First-principles data

Task: estimate the PET-OMat-S (machine-learned potential) result for As_Te in ZnGaAlSe3Te [P1] (1 out of 5).
Answer: substitutional energy 1.0 eV

Task: estimate the DFT-r2SCAN result for the (001) face of beta-Mn-type Mo3Al2C (slab thickness = 3.4 Å).
Answer: ⟨dNN⟩ 2.277 angstrom, slab thickness between the outermost nuclei 2.606 angstrom and shortest interatomic contact 2.007 angstrom

Q: What does MS-B86bl give for the (101) face of HfCuGe2 [P4/nmm] (slab thickness = 3.5 Å)?
A: The workfunction is 4.2 eV.

Task: estimate the DFT-HSE06 result for the (10-11) surface of V2WMo2 [R-3m] (10.8 Å film).
Answer: calculated E_gap 0.0 eV

Q: What does HISS give for the (11-20) face of MnFe2Ni [R-3m] (slab thickness = 4.9 Å) (remark: doubtful)?
A: The workfunction is 3.6 eV.

Q: What does DFT-r2SCAN give for Ge23Se [P1] (mid pair)?
A: The closest separation of the Se atom pair is 3.616 angstrom.

Q: What does vdW-DF2 give for In substituting for Ga (4-fold site) in Sr2Au4Ga3Ge [C222] (1 in 9) (remark: doubtful: it relaxed to a cell whose proportions differ from the given one's by over 8%)?
A: The substitutional energy is 0.1 eV.

Q: What does HISS give for NiZnAl4 [Fddd]?
A: The density of states within about 0.4 eV of the Fermi energy is 0.239 states/eV per atom.

Task: estimate the DFT-HSE06 result for a (110) film of YScCu (about 12 Å thick, orientation given in the ordered crystal's axes, with palladium in place of the outermost copper).
Answer: net magnetic moment μ 0.1 Bohr magnetons per atom

Task: estimate the DFT-r2SCAN result for NiCu6Ru2 [Immm].
Answer: density of states within about 0.4 eV of the Fermi energy 0.918 states/eV per atom and ΔE_mix vs. I4/mmm NiCu8 and I4/mmm NiRu8 205.2 meV atom⁻¹

Q: What does rVV10 give for TaNb2WS8 [Pmm2]?
A: The density of states within about 0.4 eV of the Fermi energy is 0.570 states/eV per atom.

Q: What does DFT-r2SCAN give for Cu4Zn2AlGa3 [Pmm2]?
A: The density of states within about 0.4 eV of the Fermi energy is 0.251 states/eV per atom and the ΔE_mix vs. Pmmn Cu2ZnAl2 and Pmmn Cu2ZnGa2 is 1.212 meV atom⁻¹.

Q: What does MACE-MPA-0 (machine-learned potential) give for W4NiIr5Co6 [Cmc21] (far pair)?
A: The pair binding energy (negative = bound) is -0.065 eV.

Q: What does r²SCAN+SOC give for Al_Sn in Sr3In2Sn2 [Immm] (1 out of 10)?
A: The density of states within about 0.4 eV of the Fermi energy is 0.319 states/eV per atom.

Task: estimate the DFT-r2SCAN result for Pb8Se3S5 [P2/m] (remark: doubtful).
Answer: hole effective mass (harmonic mean over directions) 0.143 m0

Task: estimate the DFT-r2SCAN result for neutral Cu_i in InGa6Sb7 [R3m] (42-atom cell, μi = μi(pure element)) (remark: doubtful).
Answer: defect formation enthalpy ΔHf 1.5 eV